Task: estimate the DFT (r2SCAN) result for tetragonal Ag$_4$ZnAl$_3$ (I4/mmm).
Answer: mean Bader charge on silver atoms -0.64 e, mean Bader charge on zinc atoms 0.08 e and mean Bader charge on aluminum atoms 0.82 e

Q: What does r2SCAN+U give for triclinic CoCr$_3$(PO$_4$)$_6$ (P1)?
A: The mean Bader charge on cobalt atoms is 1.94 e, the mean Bader charge on chromium atoms is 2.27 e, the mean Bader charge on phosphorus atoms is 3.90 e and the mean Bader charge on oxygen atoms is -1.34 e.

Q: What does DFT (r2SCAN) give for monoclinic RhPt$_3$Sb$_4$ (P2/m)?
A: The mean Bader charge on rhodium atoms is -0.44 e, the mean Bader charge on platinum atoms is -0.72 e and the mean Bader charge on antimony atoms is 0.65 e.

Q: What does DFT (r2SCAN) give for BaCoZnGa2 (P4/mmm)?
A: The mean Bader charge on barium atoms is 1.08 e, the mean Bader charge on cobalt atoms is -0.62 e, the mean Bader charge on zinc atoms is -0.12 e and the mean Bader charge on gallium atoms is -0.17 e.

Task: estimate the DFT (r2SCAN) result for hexagonal Hf$_5$ZnSb$_3$ (P6$_3$/mcm).
Answer: mean Bader charge on hafnium atoms 1.15 e, mean Bader charge on zinc atoms -1.14 e and mean Bader charge on antimony atoms -1.54 e

Task: estimate the DFT (r2SCAN) result for MgRh2B2 (Fddd).
Answer: mean Bader charge on magnesium atoms 1.65 e, mean Bader charge on rhodium atoms -0.85 e and mean Bader charge on boron atoms 0.03 e

Q: What does r2SCAN+rVV10 give for orthorhombic Sr$_3$AlP$_3$ (Cmce)?
A: The mean Bader charge on strontium atoms is 1.43 e, the mean Bader charge on aluminum atoms is 2.08 e and the mean Bader charge on phosphorus atoms is -2.13 e.

Task: estimate the r2SCAN+rVV10 result for orthorhombic BeIBr (Ima2).
Answer: mean Bader charge on beryllium atoms 1.66 e, mean Bader charge on iodine atoms -0.79 e and mean Bader charge on bromine atoms -0.87 e